Computed values

compound  symmetry  case  theory  result
Hf12Ta24CuC30  C2/m  without spin polarization  r²SCAN  mass per unit volume 13.77 g/cc; E_coh 8.28 eV atom⁻¹; electronic density of states at the Fermi level N(E_F) 0.175 per eV per atom
LaTa2Ru3  P4/mmm  -  r²SCAN  mass per unit volume 12.46 g/cc; energy above the convex hull of competing phases 47 meV/atom; E_coh 6.80 eV atom⁻¹; electronic density of states at the Fermi level N(E_F) 0.61 per eV per atom
Ca3Cd2As2Se2  R-3m  -  r2SCAN+rVV10  mass per unit volume 4.85 g/cc; energy above the convex hull of competing phases 12 meV/atom; E_coh 3.75 eV atom⁻¹
AgHf3S6  P-31m  -  r2SCAN+rVV10  mass per unit volume 6.49 g/cc; energy above the convex hull of competing phases 67 meV/atom; E_coh 5.73 eV atom⁻¹; electronic density of states at the Fermi level N(E_F) 0.30 per eV per atom
CaFeTeO6  P312  -  r2SCAN+U  mass per unit volume 4.65 g/cc; energy above the convex hull of competing phases 33 meV/atom
ScTiAl4  F-43m  -  r²SCAN  mass per unit volume 3.27 g/cc; energy above the convex hull of competing phases 53 meV/atom; E_coh 4.29 eV atom⁻¹; electronic density of states at the Fermi level N(E_F) 0.42 per eV per atom
Hf9Ti3Os8Pd8  C2/m  -  r²SCAN  mass per unit volume 14.89 g/cc; E_coh 6.79 eV atom⁻¹; electronic density of states at the Fermi level N(E_F) 0.309 per eV per atom
Cu16Ga16TeSe16S15  P2  -  r2SCANh  mass per unit volume 5.10 g/cc; energy above the convex hull of competing phases 9 meV/atom